When orthorhombic LaFeO3 (110)/trigonal SiO2 (10-10) is calculated with r2SCAN+rVV10, the minimum distance across the interface d_min is 1.61 angstrom.
We ran r2SCAN+rVV10 on hexagonal Co (10-10)/tetragonal ZrO2 (001), lattice match 2 and found that its minimum distance across the interface d_min is 1.88 angstrom and its potential step due to the interface dipole is 0.180 eV.
When P63/mmc Hf2S(0001) on Fm-3m MgO(100) is calculated with r2SCAN+rVV10, the minimum distance across the interface d_min is 2.40 angstrom and the potential step due to the interface dipole is 2.80 eV.
We ran r2SCAN+rVV10 on hexagonal Ti (0001)/wurtz-kesterite Ag2ZnSiS4 (010) and found that its minimum distance across the interface d_min is 2.44 angstrom and its potential step due to the interface dipole is 0.259 eV.